First-principles data

tantalum niobium nitride (TaNbN) in P31m, No. 157 was studied in r²SCAN, where its lattice constant a equals 5.299 Å and its lattice constant c equals 4.959 Å.
strontium monosilicide (SrSi) in Cmcm, No. 63 was studied in LDA (remark: doubtful), where its mean Fermi velocity equals 3.503 10⁵ m/s.
A neutral vacancy on the N sublattice (VN) (next to 4 Ti and 2 Zr) in zirconium titanium nitride (Zr3Ti5N4) in Amm2, No. 38 (24-atom cell, μi = μi(pure element)) was studied in PET-OMat-S (machine-learned potential), where its formation energy equals 4.08 eV.
A (010) slab of Si2GeN4 in P21/m, No. 11 (slab thickness = 4.4 Å) was studied in PBE, where its ionization potential equals 5.79 eV.
Within PBE, Mn3Sn intermetallic in P63/mmc, No. 194 is found to have a net magnetic moment of 1.30 μB per atom.
The (110) surface of Pd in Fm-3m (9.6 Å film) was studied in LDA (remark: doubtful: the average over energy may be far from the value at the Fermi level itself, and can even change the other way), where its density of states within about 0.2 eV of the Fermi level equals 2.204 states/eV per atom.
A (110) slab of B1 strontium monoselenide (slab thickness = 11.0 Å) was studied in LDA (remark: doubtful: it includes the strain energy of another functional's geometry), where its surface energy equals 0.89 J/m².
nickeline (NiAs) in P63/mmc was studied in PBE, where its lattice constant a equals 3.658 Å, its lattice constant c equals 5.041 Å, its density equals 7.598 g/cm³, its mean distance to the nearest neighbour equals 2.459 Å and its shortest distance between two atoms equals 2.459 Å. Experimentally, it has a = 3.618, c = 5.034 Å (niccolite, 298 K, X-ray diffraction) and a density of 7.776 g/cm³ (niccolite, 298 K, X-ray diffraction).
A two-dimensional structure of 1T-hafnium disulphide (number of layers: 2) was studied in PBE0@PBE, where its ionization potential equals 7.21 eV.
Within PET-OMAD-S (machine-learned potential), Ti8AlVC3N3 in P3m1 is found to have an elastic constant C44 of 68.32 GPa, a highest zone-centre vibration of the computed cell of 671.8 cm⁻¹ and an energy of mixing from Ti8Al2C3N3 and Ti8V2C3N3 in the P3m1 structure of 3.006 meV/atom.
Within PBE, a Cd-for-Fe substitution (CdFe) in R-phase BFO (substitution level 1/6) is found to have a substitution energy of 1.49 eV.
Within PBE, defect chalcopyrite cadmium selenogallate in I-4, No. 82 is found to have a static dielectric constant of 11.1. Measurements on CdGa2Se4 (I-4) find a static permittivity of 9.7 (in the basal plane).
Within revTPSS, AsVO4 in Cmcm, No. 63 is found to have a net magnetic moment of 0.33 μB per atom.
A neutral interstitial C atom (C_i) in hafnium zirconium titanium nitride (HfZrTiN3) in P3m1, No. 156 (24-atom cell, μi = μi(pure element)) was studied in PET-OMAD-S (machine-learned potential), where its formation energy equals 4.32 eV.
Within optB88-vdW, the (11-20) surface of WC-type CrC in P-6m2 (4.0 Å film) (remark: doubtful) is found to have a work function of 4.37 eV.
Within PBE, vanadium tantalum molybdenum silicide (V2TaMoSi4) in Pmm2, No. 25 is found to have a density of states within about 0.4 eV of the Fermi level of 0.606 states/eV per atom.
An As-for-Se substitution (AsSe) in a sheet of tungsten sulfide selenide (WSeS) (doped with 25% arsenic) was studied in PBE (remark: doubtful), where its work function equals 5.34 eV.
CdAsP in I212121, No. 24 was studied in r²SCAN, where its volume equals 23.9 Å³ per atom.
A (11-20) slab of scandium niobium carbide (ScNbC2) in R-3m, No. 166 (slab thickness = 9.5 Å) was studied in PET-MAD-S 1.6 (machine-learned potential), where its surface energy equals 3.02 J/m².
Within PBE, a (001) slab of CsBSe3 in P21/c, No. 14 (slab thickness = 8.9 Å) (remark: doubtful: it includes the strain energy of another functional's geometry) is found to have a surface energy of 0.13 J/m².
Within HSE06@PBE, a two-dimensional structure of In5GaSe3Te2S (remark: doubtful) is found to have an electron affinity of 3.63 eV.
A two-dimensional structure of yttrium lutetium chloride (YLuCl6) in C2, No. 5 (number of layers: 3) was studied in PBE+D3(BJ), where its cleavage energy equals 0.17 J/m².
A neutral Te vacancy (site 2 of 6) in Bi3SbTe6 in P1 (30-atom cell, from the pure elements) was studied in LDA (remark: doubtful: it includes the strain energy of another functional's geometry), where its formation energy equals 2.01 eV.
Within PBE, a Ni-for-Al substitution (NiAl) (next to 8 Al and 4 Ti) in TiGaAl intermetallic in I-4m2, No. 119 (substitution level 1/8) is found to have a substitution energy of -0.25 eV.